DFT results

| crystal | case | theory | remark | result |
|---|---|---|---|---|
| cross-layer F_SV_S complex in suspended monolayer 2H-WS2 | - | rev-vdW-DF2 | the same atoms are lower as another defect; not checked against measurements | binding energy (positive if they attract) (between neutral defects) 0.21 eV |
| amorphous Ga-Zn oxide (Ga:Zn = 5:1) | Zn atom (bonded to 5 O at 2.01 to 2.13 Å), defect-free, quenched sample 4 | LAK on r2SCAN geometries | such values missed their lab check; a learned potential made the glass; the sign means little, as η is near 1 | quadrupole coupling C_Q of ⁶⁷Zn -9.2 MHz |
| solid C9H18N3O6Sb (SMILES CN(C)C(=O)[O][Sb]([O]C(=O)N(C)C)[O]C(=O)N(C)C) | molecular crystal, SG P21/c, 4 f.u./primitive cell | rev-vdW-DF2 | this method missed its lab check on differences between like compounds; this functional's sublimation energies depend on the pseudopotentials | sublimation enthalpy at 298 K 142.9 kJ/mol |
| amorphous In-Zn mixed oxide with a molar In-to-Zn ratio of 1:5 | O atom (bonded to 4 Zn; 2.76 Å from the defect) at an O vacancy with one H 4.0 Å away (charge -1; as H on metal; the missing O was bonded to 4 Zn; the metals nearest to the vacant site are In at 1.9 Å, Zn at 2.0 Å, Zn at 2.0 Å, Zn at 2.0 Å and In at 3.2 Å) | HSE06 on r2SCAN geometries | such values missed their lab check; a learned potential made the glass; it may ionize in a larger cell; metals trap two of the electrons, and in HSE06 such forms are almost never as stable as charge +1 | quadrupole coupling C_Q of ¹⁷O -2.19 MHz |